Compound, Symmetry, Case, Functional, Remark, EA [eV]
La2NiO3F2, Cccm, "(010) surface, ending in half a plane of O over F, from the bulk band edges", r²SCAN+U, -, 2.65
distrontium stannate (Sr2SnO4), Cmce, "(001) facet, terminated by a half-occupied layer of O, with O beneath, from the bulk band edges", hybrid DFT (HSE06), -, 2.45
Ba3Cr2MoO9, P63/mmc, "(10-10) surface, ending in 2 O over Ba2Cr2O2, from the bulk band edges", hybrid DFT (HSE06), -, 2.69
MgIn2S4, Fd-3m, "(211) surface, ending in half a plane of In2S4 over S, from the bulk band edges", DFT (r2SCAN), -, 5.32
In2Zn5Ba3O11, F-43m, "(100) facet, terminated by a half-occupied layer of Zn, with Ba beneath, from the bulk band edges", hybrid DFT (HSE06), -, 1.21
Ni3Ta2S8, Pbam, "(100) facet, S-terminated, with Ni, S, S, Ta and S beneath, from the bulk band edges", DFT (r2SCAN), -, 5.03
theophrastite (nickel dihydroxide), -, "(01-13) facet, terminated by 0.5 H (out of NiH2), with a half-occupied layer of O, Ni0.5H0.5 (out of NiH2), a half-occupied layer of O, a half-occupied layer of O, Ni0.5H1.5 (out of NiH2), a half-occupied layer of O, O, NiH1.5 (out of NiH2) and O beneath, from the bulk band edges", hybrid DFT (HSE06), -, 0.17
Sr4GaCN5, P2_1/c, "(100) facet, N-terminated, with C beneath, from the bulk band edges", hybrid DFT (HSE06), -, 3.03
Ag3Cu3P2S8, P1, "(01-1) surface, ending in AgS over AgS and Cu, from the bulk band edges", hybrid DFT (HSE06), -, 3.32
NiCu4Si2S7, P1, "(1-21) facet, terminated by 2 S (out of 7 S), with Cu4NiSi2 beneath, from the bulk band edges", DFT (r2SCAN), -, 6.43
ordered Hg0.5Cd0.5Te, P3m1, "(10-12) facet, terminated by a half-occupied layer of Cd, with Te beneath, from the bulk band edges", hybrid DFT (HSE06), -, 5.09
NiV2O6·4H2O, C2/c, "(001) facet, H-terminated, with O (out of VO2H2), O, VOH2 (out of VO2H2) and 2 O beneath, from the bulk band edges", hybrid DFT (HSE06), -, 4.31
Ba3P4, Fdd2, "(010) facet, BaP-terminated, with BaP2 beneath, from the bulk band edges", r²SCAN+rVV10, -, 2.41
KNa2FeO3, Pnma, "(001) surface, ending in 2 Na over O, from the bulk band edges", r²SCAN+U, -, -1.15
Ga6Sr5O14, P2_1/c, "(101) facet, terminated by a half-occupied layer of O, with a half-occupied layer of O and O beneath, from the bulk band edges", DFT (r2SCAN), -, 2.33
ordered Sn0.75Ge0.25Te, R3m, "(11-20) facet, terminated by a half-occupied layer of Sn2Te2, with SnGeTe2 beneath, from the bulk band edges", hybrid DFT (HSE06), -, 3.79
wurtzite-derived Zn2PN3, -, "(010) facet, N-terminated, with Zn2P beneath, from the bulk band edges", hybrid DFT (HSE06), -, 2.05
AlSr3HO4, I4/mcm, "(100) facet, Sr-terminated, with 2 O beneath, from the bulk band edges", hybrid DFT (HSE06), "The ionisation energy lies outside the usual range, so it may be wrong; The electron affinity lies outside the usual range, so it may be wrong", -4.04
NaCuZr2F11, P-1, "(010) surface, ending in CuF2 over F, from the bulk band edges", DFT (r2SCAN), -, 6.63
In2Sr2O5, C2/m, "(100) facet, O-terminated, with SrO beneath, from the bulk band edges", hybrid DFT (HSE06), -, 1.79
Ba5As3, P63/mcm, "(10-11) surface, ending in Ba over As, from the bulk band edges", r²SCAN+rVV10, -, 2.63
pseudo-scheelite caesium perrhenate, -, "(011) facet, terminated by a half-occupied layer of O, with Re, a half-occupied layer of O and O beneath, from the bulk band edges", DFT (r2SCAN), -, 3.96
Ba2MgH6, P-3m1, "(01-11) surface, ending in 2 H over H, from the bulk band edges", hybrid DFT (HSE06), -, 1.49
magnesium tungsten oxide (MgWO4), P2/c, "(001) facet, O-terminated, with O and MgW beneath, from the bulk band edges", hybrid DFT (HSE06), -, 4.26
wolframite-type scandium orthotantalate, -, "(001) facet, O-terminated, with O and ScTa beneath, from the bulk band edges", DFT (r2SCAN), -, 2.81
Zn3Te2Se, Cc, "(010) facet, Zn2TeSe-terminated, with Zn beneath, from the bulk band edges", hybrid DFT (HSE06), -, 3.52
SrCuO2, Cmcm, "(001) surface, ending in SrCuO2 over SrCuO2, from the bulk band edges", hybrid DFT (HSE06), -, 1.28
calcite-type chromium(III) borate, -, "(01-12) facet, terminated by a half-occupied layer of BO, with O beneath, from the bulk band edges", r²SCAN+U, -, 5.10
Ni3Mo2O8(SeO3), P-1, "(010) surface, ending in half a plane of O over Se, from the bulk band edges", r²SCAN+U, -, 4.90
ordered Mg0.75Zn0.25O, Cmmm, "(010) facet, Mg2O2-terminated, with MgZnO2 beneath, from the bulk band edges", DFT (r2SCAN), -, 0.96
Zr3Gd4O12, P-1, "(1-20) facet, O-terminated, with O and 2 O beneath, from the bulk band edges", hybrid DFT (HSE06), -, 1.34
SrRuO3, Cm, "(20-1) surface, ending in SrO over 2 O, from the bulk band edges", hybrid DFT (HSE06), -, 3.80